Calculations on a shorted capacitor of wurtzite Al0.67Sc0.33N (0001) between Pt(111) electrodes (8 cation planes thick, ordered alloy with zigzag chains of the rarer cation, fcc Pt strained to fit the film, abrupt single-domain model, polarized from bottom to top, with one added N atom in the top electrode, one per 55 Å², neutral cell, planes counted from the interface that the polarization points away from) with r²SCAN+rVV10 (remark: not checked against measurements) yield an average cation Bader charge in cation layer 7 of 2.23 e and an average cation Bader charge in cation layer 8 of 2.19 e.